First-principles data

| Formula | System | Functional | Remark | Result |
|---|---|---|---|---|
| clean a-Al$_2$O$_3$ surface | reaction Ru(PhEt)(Et-chd) → Ru(PhEt)* + Et-chd (Ru(PhEt)(Et-chd) = (1-ethyl-1,4-cyclohexadiene)(ethylbenzene)ruthenium), slab cell with a surface area of 1.11 nm² | rev-vdW-DF2//r2SCAN+rVV10 | not checked against measurements; one patch of a glass that a learned potential made | reaction energy from the separated reactants to the adsorbed products -0.49 eV; ΔE, separated reactants → separated products 0.38 eV |
| amorphous WO3 with 4.1 OH per nm² (a model of tungsten's native oxide), carrying the product of O-H* + Ru(cymene)(chd) → O-Ru(chd)(cymene·H)* | H2 adsorbed, in-plane cell area 1.46 nm², pressure of the gas 10 Pa | transition-state theory on optB88-vdW//r2SCAN+rVV10 | not checked against measurements; one patch of a glass that a learned potential made | lg θ$_{eq}$ for molecular adsorption at 250 °C, with no reactions considered -6.8 |
| amorphous SiO2 with 4.1 OH per nm² | reaction O-H* + Ru(tmm)(CO)3 → O-Ru(CO)3(tmm·H)* (Ru(tmm)(CO)3 = tricarbonyl(trimethylenemethane)ruthenium) at a full inhibitor layer of (dimethylamino)dimethyl(octyl)silane (bound by SiMe2(nOct)(NMe2) + H* → SiC10H23* + C2H7N; 2.8 per nm²), less one molecule per cell,, 1.45 nm² cell, gas at 10 Pa | transition-state theory on optB88-vdW//r2SCAN+rVV10 | not checked against measurements; one patch of a glass that a learned potential made; the product can fall back, so it assumes a further step that takes 1 s; the reference layer relaxed to a lower form; the slab has a lower form; with estimated vibrations | log10 of the net turnover frequency in s⁻¹ at 150 °C, neglecting competing reactions -10.4; log10 of the net turnover frequency in s⁻¹ at 250 °C, neglecting competing reactions -9.2; log10 of the net turnover frequency in s⁻¹ at 350 °C, neglecting competing reactions -9.8 |
| clean Ru(0001) | bis(cyclopentadienyl)dimethylhafnium adsorbed on a full inhibitor layer of butanal (bound by butanal → C4H7O* + ½ H2; 3.8 per nm²), slab cell with a surface area of 1.57 nm² | optB88-vdW//r2SCAN+rVV10 | not checked against measurements | molecular adsorption energy, E(surface + molecule) − E(surface) − E(molecule) -0.86 eV |
| clean Ir(111) | tricarbonyl(trimethylenemethane)ruthenium adsorbed on a full inhibitor layer of aniline (bound by aniline → aniline*; 1.3 per nm²), in-plane cell area 1.59 nm², pressure of the gas 10 Pa | transition-state theory on r2SCAN+rVV10 | not checked against measurements; with estimated vibrations | lg θ$_{eq}$ for molecular adsorption at 250 °C, with no reactions considered -4.5 |
| a-Si$_3$N$_4$ with 4.3 NH$_2$/nm² and 4.3 NH/nm² | reaction N-H* + Hf(NMe2)4 → N-Hf(NMe2)3* + HNMe2 (Hf(NMe2)4 = tetrakis(dimethylamido)hafnium) at a full inhibitor layer of (3-aminopropyl)triethoxysilane (bound by APTES → SiC9H22NO3* + H*; 1.7 per nm²), slab cell with a surface area of 1.16 nm² | rev-vdW-DF2//r2SCAN+rVV10 | not checked against measurements; an unconfirmed saddle; its edge-sharing tetrahedra may be unusually reactive; one patch of a glass that a learned potential made; the reference layer relaxed to a lower form; the slab has a lower form | transition-state level, with the zero of energy at the separated reactants 0.24 eV; transition-state energy relative to the adsorbed state 1.04 eV; transition-state destabilization by the inhibitor (positive if raised), inhibited minus uninhibited surface at their respective best sites 0.88 eV |
| bare W(110) | bis(diethylamino)silane adsorbed on a full inhibitor layer of aniline (bound by aniline → C6H6N* + ½ H2; 2.7 per nm²), less one molecule per cell,, 1.48 nm² cell | r2SCAN+rVV10 | - | nearest-neighbour distance from the molecule's H to surface W 1.82 Å; nearest-neighbour distance from the molecule's Si to surface W 2.55 Å; z(Si, precursor) − z(top heavy atom, undisturbed layer) -0.4 Å; Q$_{Bader}$(adsorbate) -0.71 e |
| ($\bar{1}$11) facet of monoclinic HfO$_2$ bearing 2.3 terminal and 2.3 bridging hydroxyl (OH) groups per square nanometer | (cyclopentadienyl)tris(dimethylamido)hafnium adsorbed, slab cell with a surface area of 1.31 nm² | transition-state theory on rev-vdW-DF2//r2SCAN+rVV10 | not checked against measurements | log10[k$_{des}$,mol (s⁻¹)] at 150 °C 11.4 |